Simulation summary

sodalite (Al3Na4Si3O12Cl)
functional: r²SCAN
hole–LO-phonon Fröhlich coupling α_h: 10.7

W3Te4Se2 [P3m1]
functional: r²SCAN+rVV10 and r²SCAN
hole–LO-phonon Fröhlich coupling α_h: 0.056
binding energy of the hole polaron: 1.5 meV
polaronic hole mass: 0.71 mₑ

ErSCl [Pmmn, No. 59]
functional: r²SCAN+rVV10 and r²SCAN
hole–LO-phonon Fröhlich coupling α_h: 2.72
binding energy of the hole polaron: 94 meV

PbSn(PO4)2 [P21/c]
functional: r²SCAN
hole–LO-phonon Fröhlich coupling α_h: 9.20